Al4As2O9 (Pbam) by DFT-r2SCAN => formation energy from the elements -2.64 eV per atom
Ca6Sn2O (Fm-3m), interstitial Na by the study of a defect (r2SCAN, against HSE06's band edges) => defect formation energy E_f (E_F at midgap, most favorable chemical potentials) 2.60 eV, interstitial formation energy at mid-gap (elemental reference) 2.60 eV